First-principles data

[HSE06 on r2SCAN+rVV10 geometries] Ge-substituted Al0.75Sc0.25N in the rocksalt structure (cation-site occupancy: 6.25% Ge, 2.08% compensating vacancies), 0 GPa, Al32Sc12Ge3N48 quasirandom supercell, single configuration (remark: the same calculation in r2SCAN+rVV10 missed its lab check): energy difference from the wurtzite phase, E − E_wurtzite = 188.0 meV per formula unit
[rev-vdW-DF2] decomposition of adsorbed Ta(NH2)F4 to adsorbed Ta(NH)F4 and adsorbed H on the nitrogen-terminated (10-11) face of ε-TaN: N–H distance in the transition state, breaking bond = 1.41 Å, imaginary frequency of the transition state (magnitude, rigid slab) = 1608 cm^-1, transition-state net Bader charge of the adsorbate = -0.79 e, ZPE difference between transition state and initial state = -0.17 eV